Task: estimate the rev-vdW-DF2 result for the reaction Mo(cyclo[C(CH2CH2)CHCHCHCH])(EtCp)* → Mo(EtCp)* + cyclo[C(CH2CH2)CHCHCHCH]* on Mo(110).
Answer: d(Mo–C) at the transition state for the bond being cleaved 3.33 Å, modulus of the imaginary harmonic frequency of the transition structure on a rigid slab 63 cm⁻¹, net QTAIM charge on the adsorbate in the transition state -1.28 e and ZPE difference between transition state and initial state 0.13 eV